Computed values

C3 N1 Ti4 in Pm-3m, cubic, B interstitial by r²SCAN -> binding energy of one added B atom -2.69 eV, volume that one added B atom takes up 8.0 Å³, change of the cell's net moment with one B atom added 0.00 μB
Ba7 Ge8 Mg1 O24 in P1, triclinic by HSE06 -> net magnetic moment 0.00 μB per atom
(1 1 0) Ge1 La1 Pt1 surface in I41md, tetragonal by r²SCAN -> work function 3.60 eV
O3 Pb1 Zn1 in R-3, rhombohedral by r²SCAN+rVV10 -> formation energy -1.25 eV per atom
Be1 Hg2 Te3 in Cmc21, orthorhombic by r²SCAN -> volume 30.4 Å³ per atom
(0 1 1) V1 W1 Zr1 surface in Imma, orthorhombic by the study of adsorption in HSE06+D4 (starting from r²SCAN's structures) -> adsorption energy of H by HSE06+D4 -0.87 eV
Ac2 Hg1 S4 in C2/m, monoclinic by HSE06 -> calculated band gap 3.23 eV
perovskite SrBiO3 by DD-RSH-CAM with spin-orbit coupling -> calculated excess of the least direct gap over the band gap by DD-RSH-CAM 0.91 eV
Cs1 Gd1 Mo2 O8 in Pccm, orthorhombic by HSE06 -> calculated least direct gap 5.07 eV
PdPt3 in I4/mmm by r²SCAN -> net magnetic moment 0.36 μB per atom
(10-14) N3 Sc1 W1 surface in R3c, rhombohedral by r²SCAN -> surface energy 1.54 J/m²
In3 La7 in Cmmm, orthorhombic by r²SCAN+rVV10 -> volume 31.8 Å³ per atom
LTT La2NiO4 by HSE06 (on a learned potential's structures, which DFT didn't relax again where its forces were small, with any size correction from that potential's own relaxations, and in HSE06's lattice) (remark: here with no correction for the supercell's size) -> migration barrier for O by vacancies along the easiest path, by HSE06 0.78 eV
Ta2V3Ru in R-3m, (02-21) surface, sites: 2 by RPA, on RPBE's structures -> adsorption energy of CO in the RPA -3.25 eV
V2Mo2O11 in P21/m by r²SCAN+U -> formation energy -2.03 eV per atom
(11-26) paraelectric lithium niobate surface by r²SCAN+rVV10 -> surface energy 1.28 J/m²
Sb3 Ti5 in Pnma, orthorhombic by r²SCAN+rVV10 (remark: the magnetic order is undecided) -> net magnetic moment 0.00 μB per atom
Ru1 Sb32 Sn16 Zn15 in P-4, tetragonal by PBEsol -> net magnetic moment 0.00 μB per atom
Sc3SbS in C2/c, (010) surface by r²SCAN+rVV10 -> surface energy 1.07 J/m²
Al2SbP in I-42d by HSEsol -> net magnetic moment 0.00 μB per atom
ilmenite CdSnO3 in R-3 by G0W0@r²SCAN, before the exciton -> calculated band gap by G0W0, before the exciton 3.08 eV
L12 NbZn3 in Pm-3m, (311) surface by PBEsol -> surface energy 2.23 J/m²
Ag16 Ge8 Hg7 O32 Rh1 in P1, triclinic by r²SCAN (remark: the magnetic order is undecided) -> net magnetic moment 0.02 μB per atom
Ga4 La1 Nd3 O12 in Pm, monoclinic by r²SCAN -> density 7.44 g/cm³, energy above competing phases 2 meV/atom